Formula & Symmetry & Case & Theory & Calculated lowest direct bandgap [eV] \\
\hline
AlBP₂ & P4̄m2 & -0.5% uniaxial strain along [110] & r2SCAN0 & 2.343 \\